Compound	Space group	Case	Theory	Remark	Result	measured
InAlCd₄Sr₂Si₂	C2, no. 5	at 1 GPa	DFT (PBEsol)	-	volume per atom 23 Å³/atom	-
L21 InPd₂Ti	-	-	optB88-vdW	-	volume per atom 17 Å³/atom	-
Zn₃Si	Pmm2, no. 25	with the lattice vectors of Cu₃Si	mBEEF	-	mean density of states in a window of roughly ±0.2 eV centred on E_F 0.302 states/eV per atom; average v_F 11.27 10⁵ m/s	-
InPdZr	P6₃/mmc, no. 194	-	hybrid DFT (HSE06)	-	mean density of states in a window of roughly ±0.2 eV centred on E_F 0.464 states/eV per atom; Hill shear modulus 40.71 GPa; VRH-averaged elastic modulus E 110.2 GPa; Poisson's ratio (Hill) 0.353; aggregate compressional wave velocity V_P 4.421 km/s; transverse sound velocity v_t of the polycrystalline aggregate 2.109 km/s	-
SiSn	P-4m2, no. 115	-	DFT (r2SCAN)	-	ΔH_f 0.2 eV/atom	-
In₂YCsBr₆	R3, no. 146	with the lattice vectors of CsLaIn₂Br₆	GW (G0W0@r2SCAN)	-	theoretical minimum direct band gap 5.642 eV	-
InNi₂	Fd-3m, no. 227	-	hybrid DFT (HSE06)	-	mean density of states in a window of roughly ±0.2 eV centred on E_F 0.731 states/eV per atom	-
MgNi2O3	C2/m	-	hybrid DFT (HSE06)	-	theoretical bandgap 5.0 eV	-
α-GeTe	-	+3% strain along [11-20], no Poisson relaxation	DFT (PBEsol)	-	theoretical bandgap 0.2 eV	unstrained GeTe (R3m): optical gap = 0.5 eV
Ta₃NaK₂O₉	P-3m1, no. 164	-	r2SCAN+D3(BJ)-ATM	without LO-TO splitting	ω_max(Γ) 935 1/cm	-
Ge3Ga3Sb3SeS2	P31m	+1% uniaxial strain along [11-20]	MACE-MPA-0+D3(BJ) (machine-learned potential)	-	strain energy E_s 0.297 meV/atom; longitudinal stress in uniaxial tension (+) or compression (−) 0.359 GPa	-
Zn₂CuGe	P6₃/mmc, no. 194	with the lattice vectors of IrZn₂Ge	DFT (PBEsol)	-	mean density of states in a window of roughly ±0.2 eV centred on E_F 0.314 states/eV per atom	-
Y2N	R-3m	-	rVV10	-	mean density of states in a window of roughly ±0.2 eV centred on E_F 0.994 states/eV per atom	-
Ba2HgGe	Fm-3m	on the lattice of Sr2HgGe	DFT (PBEsol)	without LO-TO splitting	ω_max(Γ) 130 1/cm	-
Ti₂Sr₂Ba₂Te₇Se	P1, no. 1	-	DFT (PBEsol)	-	reciprocal of the direction-averaged inverse hole effective mass 0.623 m_0; Hill shear modulus 10.93 GPa; VRH-averaged elastic modulus E 28.82 GPa; frequency of the highest optical mode at Γ in the computed cell 335.9 1/cm; Poisson's ratio (Hill) 0.319; aggregate compressional wave velocity V_P 2.795 km/s	-
PtMgSrGe₂	I-4m2, no. 119	(001) biaxial strain, ε = +2.25%	DFT (PBEsol)	without LO-TO splitting	ω_max(Γ) 280 1/cm	-